Calculated properties

DFT-r2SCAN run on MoS2, sheet finished: ionization potential = 6.11 eV
PET-OMat-S (machine-learned potential) run on TlGa2AlP4 (Pm) finished: volume = 22.5 Å³/atom